First-principles data

## Ti$_2$CoIn (C2/m)
LDA results
near-Fermi-level density of states (DOS, window half-width ≈ 0.2 eV): 0.890 states/eV per atom

## Ag$_2$PdSnF$_8$ (P$\bar{1}$), (110) slab, film thickness 7.5 Å
HSE06 results
valence band maximum below the vacuum level: 7.96 eV

## CaY$_2$Cu$_6$ (P6/mmm), neutral Cu interstitial (Cu$_{\mathrm{i}}$), cell size N$_{atoms}$ = 27
OFR2 results
near-Fermi-level density of states (DOS, window half-width ≈ 0.4 eV): 0.584 states/eV per atom

## CsCuS (Cmcm), neutral Cu-site vacancy (V$_{\mathrm{Cu}}$), cell size N$_{atoms}$ = 36
r2SCAN+D4 results
total spin magnetic moment of the cell: 1 Bohr magnetons
maximum local spin moment: 0.097 Bohr magnetons

## Ca2MgAg4Al3 (P-4m2), Mn substituting for Mg, 1 in 4
r²SCAN results
substitutional energy: 0.51 eV

## La$_6$ZnIn (I4/mmm)
SevenNet-l3i5 (machine-learned potential) results
remark: doubtful: it relaxed to a cell whose proportions differ from the given one's by over 8%
elastic stiffness constant C$_{44}$: 7.57 GPa
Poisson's ratio ν$_H$ in the Hill approximation: 0.408
isotropic aggregate V$_P$: 2.703 km s⁻¹
shear sound speed (polycrystalline): 1.067 km s⁻¹
Debye temperature derived from elastic moduli: 111.6 K

## ZrSe2Cl2 (C2/m), sheet, 2 layers
HSE06+D3 results
theoretical minimum direct band gap: 2.261 eV

## ZrNiCuZn (F$\bar{4}$3m), neutral Cu-site vacancy (V$_{\mathrm{Cu}}$), cell size N$_{atoms}$ = 32
PBEsol results
near-Fermi-level density of states (DOS, window half-width ≈ 0.4 eV): 0.725 states/eV per atom

## GaAlP2 (C2/m), (100) surface, 19.3 Å film
PBEsol results
γ$_{surf}$: 0.50 J/m²

## 15R-SiC, substitutional S impurity at the C site (S$_{\mathrm{C}}$) (site 2 of 5), 1-in-35 replacement
HSE06 results
remark: doubtful: it includes the strain energy of another functional's geometry
substitutional energy: 4.36 eV

## Hg2Zn3Se2Te3 (Cm), neutral Hg-on-Zn antisite (site 3 of 3), 30-atom cell, from the pure elements
PBEsol results
defect formation energy: 0.69 eV

## Sr$_2$TeBr$_2$ (P$\bar{3}$m1), (11$\bar{2}$0) slab, film thickness 4.7 Å
r²SCAN results
γ$_{surf}$: 0.38 J/m²

## MgZn4S4Se (Imm2), Li substituting for Mg, 1 in 5
HSE06 results
substitutional energy: 2.29 eV

## Ag$_2$Ga$_2$SSe$_3$ (C2), (100) slab, film thickness 16.3 Å
HSE06 results
valence band maximum below the vacuum level: 6.75 eV

## La4N2O3 (C2/m), (010) surface, 7.3 Å film
HSE06 results
γ$_{surf}$: 0.97 J/m²

## Ba$_4$Au$_3$Zn (Pmm2), substitutional In impurity at the Zn site (In$_{\mathrm{Zn}}$), 1-in-4 replacement
HSE06 results
substitutional energy: -0.43 eV

## ZnIn$_2$VO$_6$ (P1), neutral vanadium on the In site (site 1 of 2), 30-atom supercell, elemental reference states
r²SCAN results
defect formation energy: -1.97 eV

## K$_2$BaTa$_3$O$_9$ (P$\bar{3}$m1), substitutional W impurity at the Ta site (W$_{\mathrm{Ta}}$) (site 2 of 2), 1-in-6 replacement
PET-OMAD-S (machine-learned potential) results
substitutional energy: 2.81 eV

## LaY$_4$Se$_5$ (R$\bar{3}$m)
PET-OMAD-S (machine-learned potential) results
mean atomic volume: 23.8 Å³ per atom

## Pt$_3$AgCu$_4$ (Pmm2)
LDA results
near-Fermi-level density of states (DOS, window half-width ≈ 0.4 eV): 0.540 states/eV per atom

## beta-LiAlH$_4$
HLE16 results
theoretical minimum direct band gap: 5.266 eV

## Ca2LaCu4Ga2 (C2/m), neutral Ga vacancy, 27-atom cell, from the pure elements
PBEsol results
defect formation energy: 2.17 eV

## LiTl$_4$F$_5$ (I4/m), substitutional Cl impurity at the F site (Cl$_{\mathrm{F}}$) (2-fold site), 1-in-15 replacement
r²SCAN results
theoretical largest energy gap near the Fermi level: 2.710 eV
theoretical energy gap between occupied and unoccupied states: 2.710 eV

## Ca$_4$Ag$_2$InGa (R$\bar{3}$m)
PET-MAD-S 1.6 (machine-learned potential) results
lowest zone-centre optic mode frequency (negative when imaginary): 54.44 cm^-1